r2SCAN ΔSCF on r2SCAN+rVV10 geometries predicts that a surface Ir atom (bonded to 9 Ir, and to O of the adsorbate; 0.1 Å above the adsorbate-free surface's top heavy atom; one of 2 alike) beside the adsorbed product of the step MoO2Cl2 → MoO2Cl* + Cl* on clean Ir(111) (at a coverage of 0.98/nm²) (remark: its lab check passed, but had no case like this; the product may have lower forms) has an Ir 4f7/2 core-level binding energy relative to E_F (calibrated against one experimental peak) of 60.67 eV, an Ir 4f7/2 CLS relative to the substrate component of -0.14 eV, a ΔBE_initial(Ir 4f7/2) vs. substrate peak of -0.15 eV and a final-state relaxation term in BE(Ir 4f7/2) − BE(substrate Ir 4f7/2) of 0.01 eV.